DFT results

compound, symmetry, case, theory, average displacement of first-nearest-neighbor atoms away from the defect site [Å], largest host-atom relaxation distance [Å]
AsIn6P5, #25, "neutral In vacancy (site 2 of 4), 24-atom supercell", DFT (r2SCAN), -0.149, 0.202